Q: What does r²SCAN+rVV10 give for K4BeP2 in R-3m?
A: The mass per unit volume is 1.71 g/cm³, the ΔE vs. competing phases is -55 meV/atom and the cohesion energy is 2.61 eV/atom.